[r2SCAN+rVV10] bare Ru(0001) surface, reaction Ru(C6H6)(chd) → C12H13Ru* + H* (by C-H scission; Ru(C6H6)(chd) = (benzene)(1,3-cyclohexadiene)ruthenium) at a full inhibitor layer of acetylacetone (enol) (bound by Hacac → C5H7O2* + ½ H2; 2.5 per nm²), less one molecule per cell,, slab cell with a surface area of 1.57 nm² (remark: a spectator ligand has slipped on or left its metal): dTS(C–H), reacting atoms = 1.56 Å, dTS(H–Ru), reacting atoms = 1.66 Å, dTS(C–Ru), reacting atoms = 2.22 Å
[r2SCAN+rVV10] bare W(110) surface, reaction Zr(NMe2)4 → C8H23N4Zr* + H* (by C-H scission; Zr(NMe2)4 = tetrakis(dimethylamido)zirconium) at a full inhibitor layer of aniline (bound by aniline → C6H6N* + ½ H2; 2.0 per nm²), slab cell with a surface area of 1.48 nm²: dTS(C–H), reacting atoms = 1.53 Å, dTS(H–W), reacting atoms = 1.82 Å, dTS(C–W), reacting atoms = 2.60 Å
[r2SCAN+rVV10] bare Cu(111) surface, reaction HfCp(NMe2)3 → C11H22HfN3* + H* (by C-H scission; HfCp(NMe2)3 = (cyclopentadienyl)tris(dimethylamido)hafnium) at a full inhibitor layer of 3-hexyne (bound by hexyne → C6H9* + ½ H2; 2.7 per nm²), less one molecule per cell,, slab cell with a surface area of 1.48 nm² (remark: an unconfirmed saddle; the inhibitors move aside, over an unknown barrier): dTS(C–H), reacting atoms = 1.93 Å, dTS(H–Cu), reacting atoms = 1.70 Å, dTS(C–Cu), reacting atoms = 2.85 Å